| formula | case | functional | remark | result |
|---|---|---|---|---|
| bare Si0.5Ge0.5(100), with buckled dimers (p(2×2)) | one impact of a neutral 50 eV Ar atom, incident at 30° from the normal, on a line that passes 1.60 Å from Ge 1.5 Å below the top and 0.75 Å from Ge 2.9 Å below the top, slab at 0 K | r2SCAN molecular dynamics | one trajectory, not a mean | Ar projectile depth at deepest penetration (from the topmost host atom, positive downward) 1.67 angstrom; r_min(projectile–Ge) over the trajectory 1.43 angstrom; r_min(projectile–Si) over the trajectory 2.09 angstrom; maximum Si recoil energy in the slab 0.77 eV; maximum Ge recoil energy in the slab 21.59 eV |
| clean β-Si3N4 (0001) surface after reconstruction | one impact of a neutral 50 eV Ar atom, 0 K slab, normal-incidence trajectory whose line lies 1.78 Å from N 0.8 Å under the top and 0.46 Å from Si 1.9 Å under the top | r2SCAN molecular dynamics | one trajectory, not a mean | Ar projectile depth at deepest penetration (from the topmost host atom, positive downward) 1.11 angstrom; r_min(projectile–N) over the trajectory 1.81 angstrom; r_min(projectile–Si) over the trajectory 1.40 angstrom; maximum Si recoil energy in the slab 14.96 eV; maximum N recoil energy in the slab 10.59 eV |
| SiO2 α-quartz (0001) surface with 9.7 geminal SiOH per square nanometre after addition of 2.8 HCl per square nanometre | one impact of a neutral 25 eV Ar atom, θ = 0°, impact point 0.1 Å from the uppermost Si atom, impact parameters 1.83 Å and 1.46 Å to two H atoms at +1.2 Å and +0.7 Å relative to the top, Ts = 0 K | r2SCAN molecular dynamics | one trajectory, not a mean | Ar projectile depth at deepest penetration (from the topmost host atom, positive downward) -0.20 angstrom; r_min(projectile–Cl) over the trajectory 2.57 angstrom; r_min(projectile–H) over the trajectory 1.90 angstrom; r_min(projectile–O) over the trajectory 1.84 angstrom; r_min(projectile–Si) over the trajectory 1.70 angstrom |
| initially bare Si(100), with buckled dimers (p(2×2)), after adding 13.5 F per nm² | one impact of a neutral 35 eV Ar atom, incident along the normal, aimed at a point 0.1 Å from the highest Si atom, on a line that passes 1.30 Å from F 0.8 Å above the top and 1.50 Å from F 0.6 Å above the top, slab at 0 K | r2SCAN molecular dynamics | one trajectory, not a mean | Ar projectile depth at deepest penetration (from the topmost host atom, positive downward) -1.19 angstrom; r_min(projectile–F) over the trajectory 1.74 angstrom; r_min(projectile–Si) over the trajectory 1.46 angstrom; maximum Si recoil energy in the slab 13.30 eV; maximum F recoil energy in the slab 5.35 eV |